gaseous Al(NEt2)2⁻ (singlet, anion of: bis(diethylamido)aluminium) was studied in ωB97X-D3(BJ), where its Hirshfeld charge on the Al atom equals -0.11 e and its Hirshfeld charge on each diethylamido ligand equals -0.44 e.

Within ωB97X-D3(BJ), gaseous AlCl3(OH2) (name: aquatrichloroaluminium) is found to have a Hirshfeld charge on the Al atom of 0.41 e, a least positive Hirshfeld charge on one Cl atom of -0.24 e, a most positive Hirshfeld charge on one Cl atom of -0.23 e and a Hirshfeld charge on the aqua ligand of 0.30 e.

Within ωB97X-D3(BJ), gaseous AlBr3(OMe2)⁻ (doublet, in loosely held pieces, anion of: tribromo(dimethyl ether)aluminium) is found to have a Hirshfeld charge on the Al atom of 0.09 e, a least positive Hirshfeld charge on one Br atom of -0.35 e, a most positive Hirshfeld charge on one Br atom of -0.33 e, a Hirshfeld spin population on the Al atom of 0.70 and a Hirshfeld spin population on each Br atom of 0.09.

Within ωB97X-D3(BJ), gaseous AlMe(AsH3) (name: (arsine)(methyl)aluminium) is found to have a Hirshfeld charge on the Al atom of 0.13 e, a Hirshfeld charge on the methyl ligand of -0.26 e and a Hirshfeld charge on the arsine ligand of 0.13 e.

Within ωB97X-D3(BJ), gaseous AlCl(PH3) (name: chloro(phosphine)aluminium) is found to have a Hirshfeld charge on the Al atom of 0.18 e, a Hirshfeld charge on the Cl atom of -0.27 e and a Hirshfeld charge on the phosphine ligand of 0.10 e.

gaseous Al(OAc)3⁻ (doublet, rearranged, anion of: tris(acetato)aluminium) was studied in ωB97X-D3(BJ) (remark: the ion is at best metastable), where its Hirshfeld charge on the Al atom equals 0.63 e and its Hirshfeld spin population on the Al atom equals 0.04.

Within ωB97X-D3(BJ), gaseous AlH2(NEt2)⁻ (doublet, anion of: (diethylamido)dihydridoaluminium) (remark: the ion is at best metastable) is found to have a Hirshfeld charge on the Al atom of -0.08 e, a Hirshfeld charge on each lone H on the central Al of -0.24 e, a Hirshfeld charge on the diethylamido ligand of -0.45 e, a Hirshfeld spin population on the Al atom of 0.78, a Hirshfeld spin population on each lone H on the central Al of 0.05 and a Hirshfeld spin population on the diethylamido ligand of 0.13.

Within ωB97X-D3(BJ), gaseous AlCl(NEtMe) (name: chloro(ethylmethylamido)aluminium) is found to have a Hirshfeld charge on the Al atom of 0.38 e, a Hirshfeld charge on the Cl atom of -0.24 e, a Hirshfeld charge on the ethylmethylamido ligand of -0.14 e, a Hirshfeld spin population on the Al atom of 0.79, a Hirshfeld spin population on the Cl atom of 0.10 and a Hirshfeld spin population on the ethylmethylamido ligand of 0.12.

gaseous AlMe(SH)⁻ (singlet, anion of: methyl(sulfanyl)aluminium) was studied in ωB97X-D3(BJ), where its Hirshfeld charge on the Al atom equals -0.21 e, its Hirshfeld charge on the methyl ligand equals -0.38 e and its Hirshfeld charge on the sulfanyl ligand equals -0.41 e.

Within ωB97X-D3(BJ), gaseous AlF2⁻ (singlet, anion of: aluminium difluoride) is found to have a Hirshfeld charge on the Al atom of -0.17 e and a Hirshfeld charge on each F atom of -0.41 e.

gaseous Al(OAc)⁺ (doublet, cation of: (acetato)aluminium) was studied in ωB97X-D3(BJ), where its Hirshfeld charge on the Al atom equals 0.92 e, its Hirshfeld charge on the acetato ligand equals 0.08 e, its Hirshfeld spin population on the Al atom equals 0.86 and its Hirshfeld spin population on the acetato ligand equals 0.14.

gaseous AlH(NiPr2)⁺ (singlet, cation of: (diisopropylamido)hydridoaluminium) was studied in ωB97X-D3(BJ), where its Hirshfeld charge on the Al atom equals 0.73 e, its Hirshfeld charge on the lone H on the central Al equals -0.07 e and its Hirshfeld charge on the diisopropylamido ligand equals 0.34 e.

Within ωB97X-D3(BJ), gaseous Al(OH)3⁺ (doublet, cation of: trihydroxoaluminium) is found to have a Hirshfeld charge on the Al atom of 0.96 e, a least positive Hirshfeld charge on one hydroxo ligand of -0.13 e, a most positive Hirshfeld charge on one hydroxo ligand of 0.09 e, a Hirshfeld spin population on the Al atom of 0.01, a lowest Hirshfeld spin population on one hydroxo ligand of 0.00 and a highest Hirshfeld spin population on one hydroxo ligand of 0.51.

Within ωB97X-D3(BJ), gaseous AlCl2(OCH2CF3)⁻ (doublet, anion of: dichloro(2,2,2-trifluoroethoxo)aluminium) is found to have a Hirshfeld charge on the Al atom of 0.18 e, a Hirshfeld charge on each Cl atom of -0.36 e, a Hirshfeld charge on the 2,2,2-trifluoroethoxo ligand of -0.46 e, a Hirshfeld spin population on the Al atom of 0.80, a Hirshfeld spin population on each Cl atom of 0.08 and a Hirshfeld spin population on the 2,2,2-trifluoroethoxo ligand of 0.05.

Within ωB97X-D3(BJ), gaseous AlH(iBu) (name: hydrido(isobutyl)aluminium) is found to have a Hirshfeld charge on the Al atom of 0.33 e, a Hirshfeld charge on the lone H on the central Al of -0.17 e, a Hirshfeld charge on the isobutyl ligand of -0.15 e, a Hirshfeld spin population on the Al atom of 0.77, a Hirshfeld spin population on the lone H on the central Al of 0.08 and a Hirshfeld spin population on the isobutyl ligand of 0.15.

gaseous Al(MeCp)Me2⁺ (doublet, cation of: dimethyl(methylcyclopentadienyl)aluminium) was studied in ωB97X-D3(BJ), where its Hirshfeld charge on the Al atom equals 0.57 e, its Hirshfeld charge on the methylcyclopentadienyl ligand equals 0.60 e, its least positive Hirshfeld charge on one methyl ligand equals -0.09 e, its most positive Hirshfeld charge on one methyl ligand equals -0.08 e, its Hirshfeld spin population on the Al atom equals 0.03 and its Hirshfeld spin population on the methylcyclopentadienyl ligand equals 0.85.

gaseous Al(OH)⁺ (doublet, cation of: hydroxoaluminium) was studied in ωB97X-D3(BJ), where its Hirshfeld charge on the Al atom equals 1.10 e, its Hirshfeld charge on the hydroxo ligand equals -0.10 e, its Hirshfeld spin population on the Al atom equals 0.95 and its Hirshfeld spin population on the hydroxo ligand equals 0.05.

Within ωB97X-D3(BJ), gaseous AlMe2(CH2tBu) (name: dimethyl(neopentyl)aluminium) is found to have a Hirshfeld charge on the Al atom of 0.57 e, a Hirshfeld charge on each methyl ligand of -0.20 e and a Hirshfeld charge on the neopentyl ligand of -0.17 e.

gaseous Al(NEt2)2⁺ (singlet, cation of: bis(diethylamido)aluminium) was studied in ωB97X-D3(BJ), where its Hirshfeld charge on the Al atom equals 0.68 e and its Hirshfeld charge on each diethylamido ligand equals 0.16 e.

Within ωB97X-D3(BJ), gaseous AlF3(py)⁻ (doublet, anion of: trifluoro(pyridine)aluminium) is found to have a Hirshfeld charge on the Al atom of 0.56 e, a Hirshfeld charge on each F atom of -0.36 e, a Hirshfeld charge on the pyridine ligand of -0.47 e, a Hirshfeld spin population on the Al atom of 0.02, a Hirshfeld spin population on each F atom of 0.00 and a Hirshfeld spin population on the pyridine ligand of 0.97.

gaseous Al(SH)3⁺ (doublet, cation of: tris(sulfanyl)aluminium) was studied in ωB97X-D3(BJ), where its Hirshfeld charge on the Al atom equals 0.58 e, its least positive Hirshfeld charge on one sulfanyl ligand equals 0.04 e, its most positive Hirshfeld charge on one sulfanyl ligand equals 0.20 e, its Hirshfeld spin population on the Al atom equals 0.02, its lowest Hirshfeld spin population on one sulfanyl ligand equals 0.00 and its highest Hirshfeld spin population on one sulfanyl ligand equals 0.50.

gaseous AlH2(NCO) (name: dihydrido(isocyanato)aluminium) was studied in ωB97X-D3(BJ), where its Hirshfeld charge on the Al atom equals 0.61 e, its Hirshfeld charge on each H atom equals -0.15 e and its Hirshfeld charge on the isocyanato ligand equals -0.31 e.

gaseous Al(C5Me5)Me⁺ (singlet, cation of: methyl(pentamethylcyclopentadienyl)aluminium) was studied in ωB97X-D3(BJ), where its Hirshfeld charge on the Al atom equals 0.61 e, its Hirshfeld charge on the pentamethylcyclopentadienyl ligand equals 0.44 e and its Hirshfeld charge on the methyl ligand equals -0.04 e.

Within ωB97X-D3(BJ), gaseous AlCl3(NMe3)⁺ (doublet, in loosely held pieces, cation of: trichloro(trimethylamine)aluminium) is found to have a Hirshfeld charge on the Al atom of 0.56 e, a least positive Hirshfeld charge on one Cl atom of -0.18 e, a most positive Hirshfeld charge on one Cl atom of -0.13 e, a Hirshfeld spin population on the Al atom of 0.00 and a Hirshfeld spin population on each Cl atom of 0.00.